First-principles data

hydroxylated α-cristobalite SiO2(101) (single silanols, 4.9 OH/nm²), C atom (in a molecule with no bond to the surface; bonded to 3 H and N; one of 8 alike) of intact adsorbed Zr(NMe2)4, adsorption density 0.61 nm⁻²
functional: HSE06 ΔSCF on r2SCAN+rVV10 geometries
remark: not checked against measurements; at best metastable, as a reacted form is lower
C 1s BE shift relative to the average over 8 C atoms with 3 H and one N neighbor in free Zr(NMe2)4 molecules: 0.40 eV

bare (0001) surface of α-Al2O3, C atom (bonded to 3 H and N; one of 4 alike) of intact adsorbed Hf(NEtMe)4, adsorption density 0.73 nm⁻²
functional: r2SCAN ΔSCF on r2SCAN+rVV10 geometries
remark: not checked against measurements
C 1s core-level shift (CLS) vs. C bonded to 3 H and N in gas-phase TEMAH, averaged over 4 such atoms: -0.44 eV
initial-state part of the C 1s shift relative to C bonded to 3 H and N in gaseous Hf(NEtMe)4, a mean over 4 such atoms: 0.37 eV
final-state part of the C 1s binding-energy shift vs. the mean of 4 C atoms bonded to 3 H and N in gas-phase Hf(NEtMe)4: -0.81 eV